Computed values

r2SCAN gives CoSc6P2 (P-62m, No. 189) a plasma energy of 2.07 eV, an RMS Fermi velocity of 2.47 ×10⁵ m/s, an interconnect figure of merit ρλ of 30.3 ×10⁻¹⁶ Ω m², a minimum unscreened plasma frequency of 1.38 eV, a highest plasma frequency ωp in any direction of 3.01 eV and an electrical resistivity times electron mean free path (ρ·λ) for transport along the best axis of 15.4 ×10⁻¹⁶ Ω m².
r2SCAN+rVV10 gives La2PSe (R-3m, No. 166) a plasma energy of 4.00 eV, an RMS Fermi velocity of 6.57 ×10⁵ m/s, an interconnect figure of merit ρλ of 21.1 ×10⁻¹⁶ Ω m², a minimum unscreened plasma frequency of 3.79 eV, a highest plasma frequency ωp in any direction of 4.10 eV and an electrical resistivity times electron mean free path (ρ·λ) for transport along the best axis of 20.5 ×10⁻¹⁶ Ω m².
r2SCAN predicts that SnPtTa6 (Pm-3, No. 200) has a plasma energy of 2.94 eV, an RMS Fermi velocity of 2.18 ×10⁵ m/s, an interconnect figure of merit ρλ of 14.5 ×10⁻¹⁶ Ω m² and a degree of spin polarization of the current of -12 %.
r2SCAN gives RhVTaTi (P4mm, No. 99) a plasma energy of 3.36 eV, an RMS Fermi velocity of 3.65 ×10⁵ m/s, an interconnect figure of merit ρλ of 17.0 ×10⁻¹⁶ Ω m², a minimum unscreened plasma frequency of 2.11 eV, a highest plasma frequency ωp in any direction of 3.83 eV and an electrical resistivity times electron mean free path (ρ·λ) for transport along the best axis of 13.2 ×10⁻¹⁶ Ω m².
r2SCAN gives LaIr2Al2 (P4/nmm) a plasma energy of 3.85 eV, an RMS Fermi velocity of 5.12 ×10⁵ m/s, an interconnect figure of merit ρλ of 17.5 ×10⁻¹⁶ Ω m², a minimum unscreened plasma frequency of 3.32 eV, a highest plasma frequency ωp in any direction of 4.08 eV and an electrical resistivity times electron mean free path (ρ·λ) for transport along the best axis of 15.3 ×10⁻¹⁶ Ω m².
r2SCAN gives Zn5Ag4Hf (P4/mmm, No. 123) a plasma energy of 6.37 eV, an RMS Fermi velocity of 8.59 ×10⁵ m/s, an interconnect figure of merit ρλ of 11.1 ×10⁻¹⁶ Ω m², a minimum unscreened plasma frequency of 5.41 eV, a highest plasma frequency ωp in any direction of 6.81 eV and an electrical resistivity times electron mean free path (ρ·λ) for transport along the best axis of 9.57 ×10⁻¹⁶ Ω m².
r2SCAN+rVV10 gives BiSr2Se4 (Pbam, No. 55) a plasma energy of 1.98 eV, an RMS Fermi velocity of 2.68 ×10⁵ m/s, an interconnect figure of merit ρλ of 41.2 ×10⁻¹⁶ Ω m², a minimum unscreened plasma frequency of 1.50 eV, a highest plasma frequency ωp in any direction of 2.49 eV and an electrical resistivity times electron mean free path (ρ·λ) for transport along the best axis of 29.1 ×10⁻¹⁶ Ω m².
r2SCAN predicts that Hf3RhPd2Al3 (P-62m) has a plasma energy of 3.20 eV, an RMS Fermi velocity of 3.08 ×10⁵ m/s, an interconnect figure of merit ρλ of 18.4 ×10⁻¹⁶ Ω m², a minimum unscreened plasma frequency of 1.69 eV, a highest plasma frequency ωp in any direction of 5.01 eV and an electrical resistivity times electron mean free path (ρ·λ) for transport along the best axis of 8.69 ×10⁻¹⁶ Ω m².
r2SCAN gives W6V5Ta (Immm, No. 71) a plasma energy of 6.90 eV, an RMS Fermi velocity of 5.57 ×10⁵ m/s, an interconnect figure of merit ρλ of 6.66 ×10⁻¹⁶ Ω m², a minimum unscreened plasma frequency of 6.53 eV, a highest plasma frequency ωp in any direction of 7.53 eV and an electrical resistivity times electron mean free path (ρ·λ) for transport along the best axis of 5.77 ×10⁻¹⁶ Ω m².
r2SCAN gives IrNi2Nb (P4/mmm, No. 123) a plasma energy of 3.00 eV, an RMS Fermi velocity of 3.76 ×10⁵ m/s, an interconnect figure of merit ρλ of 25.5 ×10⁻¹⁶ Ω m², a minimum unscreened plasma frequency of 3.00 eV, a highest plasma frequency ωp in any direction of 3.01 eV and an electrical resistivity times electron mean free path (ρ·λ) for transport along the best axis of 24.3 ×10⁻¹⁶ Ω m².
r2SCAN predicts that LaPdAuGa2 (P4/nmm) has a plasma energy of 4.26 eV, an RMS Fermi velocity of 5.23 ×10⁵ m/s, an interconnect figure of merit ρλ of 14.9 ×10⁻¹⁶ Ω m², a minimum unscreened plasma frequency of 2.30 eV, a highest plasma frequency ωp in any direction of 4.96 eV and an electrical resistivity times electron mean free path (ρ·λ) for transport along the best axis of 10.9 ×10⁻¹⁶ Ω m².
r2SCAN predicts that Ga7AgCa2 (P-4m2, No. 115) has a plasma energy of 4.77 eV, an RMS Fermi velocity of 8.75 ×10⁵ m/s, an interconnect figure of merit ρλ of 19.8 ×10⁻¹⁶ Ω m², a minimum unscreened plasma frequency of 2.37 eV, a highest plasma frequency ωp in any direction of 5.59 eV and an electrical resistivity times electron mean free path (ρ·λ) for transport along the best axis of 14.7 ×10⁻¹⁶ Ω m².